Calculated properties

formula  space group  case  method  M_tot per cell [μB]  maximum site-projected spin moment [μB]
orthorhombic Cu₂MnGeS₄  Pmn2₁  neutral Hᵢ, 32-atom cell  vdW-DF  19  4.295
4H-zinc sulfide  -  Sb_Zn (site 2 of 2), 6.25% Sb  GGA-PBEsol  0.940  0.224